Computed values

1. As2 Ga3 In1 Sb2 in R3m, rhombohedral: PET-OMat-S (machine-learned potential) formation energy per atom -0.16 eV/atom
2. hexagonal WC in P-6m2: DFT (PBEsol) (remark: without LO-TO splitting) highest-frequency Γ mode without LO–TO splitting 623 cm⁻¹
3. O6 Sn2 Ti1 in P-31m, trigonal: HSE06 hybrid DFT formation energy per atom -2.02 eV/atom
4. tetragonal copper nitroprusside (FeCuC5N6O), (001) plane strained biaxially by +1.2%: DSH magnetic moment per atom 0.07 μB/atom
5. MgScAu2Si2 in P-6m2: vdW-DF-cx formation energy per atom -0.61 eV/atom
6. RaPbSeO6 in P312: r2SCAN+rVV10 electron effective mass m* 0.40 m_0
7. Al4 As4 B1 Sb1 in I-4m2, tetragonal, +1.5% [100]/[001] shear strain: PET-OMAD-S+D3(BJ) (machine-learned potential) lowest zone-centre optic mode frequency (negative when imaginary) 50.43 cm⁻¹
8. Cu3Au-type PdCu3, 3 GPa: DFT-LDA density of states within about 0.2 eV of the Fermi energy 0.371 states/eV per atom, ⟨v_F⟩ 7.063 10⁵ m/s
9. Ge1 O4 Sn3 in P1, triclinic: HSE06 hybrid DFT theoretical bandgap 2.31 eV
10. TiZrPtSe6 in P312: HSE06 hybrid DFT theoretical bandgap 0.92 eV
11. Ba1 O8 P2 Si1 in C2/m, monoclinic: r2SCAN meta-GGA (remark: without LO-TO splitting) highest-frequency Γ mode without LO–TO splitting 1215 cm⁻¹
12. Cd1 Cl6 K1 Rb1 Sn1 in R3, rhombohedral: TASK electron effective mass m* 0.43 m_0
13. Mg5S3Se2 in I-4m2: DFT (PBEsol) lowest zone-centre optic mode frequency (negative when imaginary) 57.56 cm⁻¹, one-third of the trace of the high-frequency dielectric tensor 4.408, static refractive index n(0) averaged over directions 2.100, birefringence (n_e − n_o) -0.002
14. O2 Pd1 S1 Si1 in Pmma, orthorhombic, 4 GPa: PBEsol+DMFT maximum long-time d-shell magnetic moment in the paramagnetic phase 0.018 μ_B, maximum equal-time d-shell moment 0.832 μ_B
15. Pt4GeSi in P4/mmm: PET-OMat-S (machine-learned potential) G_H 56.26 GPa, aggregate Young's modulus Y (VRH) 153.0 GPa, c11 253.9 GPa, c12 193.1 GPa, c13 136.9 GPa, c33 219.3 GPa
16. Ge1 Si3 in P-4m2, tetragonal, 1 GPa: r2SCAN meta-GGA a 3.870 angstrom, length of lattice vector c 5.466 angstrom, ρ 3.183 g cm⁻³, avg. NN distance r_NN 2.361 angstrom, shortest Ge nearest-neighbour distance 2.385 angstrom, largest Ge–ligand distance in the first coordination shell 2.385 angstrom
17. Al2 Ga3 In1 P6 in Pmm2, orthorhombic: PET-OMAD-S+D3(BJ) (machine-learned potential) lowest zone-centre optic mode frequency (negative when imaginary) 56.35 cm⁻¹, direction-averaged lattice contribution to the thermal conductivity at 300 K 25.94 W m⁻¹ K⁻¹, directionally averaged lattice thermal conductivity at 300 K without isotope scattering 26.30 W m⁻¹ K⁻¹
18. Na4HCl2Br in P2/m: HSE06 hybrid DFT theoretical bandgap 4.97 eV
19. La1 N2 Ti1 in P4/mmm, tetragonal: HSE06 hybrid DFT density of states within about 0.2 eV of the Fermi energy 0.199 states/eV per atom, ⟨v_F⟩ 5.075 10⁵ m/s
20. NaLuBi2O6 in R3: r2SCAN meta-GGA formation energy per atom -1.88 eV/atom
21. Ba4 Pt1 in Pm-3m, cubic: HSE06 hybrid DFT formation energy per atom -0.42 eV/atom
22. Rb4NaH5 in R-3m: r2SCAN meta-GGA (remark: doubtful) electron effective mass m* 0.50 m_0
23. Cu1 Ni1 W2 in P4/mmm, tetragonal: HSE06 hybrid DFT compression modulus 260 GPa
24. Au1 La1 Si1 in Pmmm, orthorhombic, in the unit cell of LaZnSi: DFT (PBEsol) room-temperature resistivity 40.8 μΩ cm
25. indium(II) oxide (InO) in I4/mmm, tetragonal, (001) plane strained biaxially by +1%: DFT-LDA E_strained − E_unstrained 1.832 meV/atom, mean in-plane stress (negative in compression) 1.856 GPa
26. Ti2NbIr in Ama2: r2SCAN meta-GGA room-temperature resistivity 86.7 μΩ cm
27. Na4 P2 Ra1 in R-3m, rhombohedral: PET-MAD-S 1.6+D3(BJ) (machine-learned potential) (remark: without LO-TO splitting) highest-frequency Γ mode without LO–TO splitting 257 cm⁻¹
28. Al2 Ca1 Pt3 in P6/mmm, hexagonal: optB88-vdW compression modulus 136 GPa
29. BaHfBi2 in R-3m: HSE06 hybrid DFT compression modulus 48 GPa
30. Cd2 Na2 S1 Se2 in C2/m, monoclinic: r2SCAN+SOC theoretical bandgap 1.66 eV
31. In1 N1 Sn2 in R3m, rhombohedral: MACE-MPA-0 (machine-learned potential) lowest zone-centre optic mode frequency (negative when imaginary) -34.42 cm⁻¹
32. Rh2In2Sn in P-3m1, -1.5% biaxial strain in the (0001) plane: mBEEF density of states within about 0.2 eV of the Fermi energy 0.396 states/eV per atom, E_strained − E_unstrained 7.833 meV/atom, mean in-plane stress (negative in compression) -3.784 GPa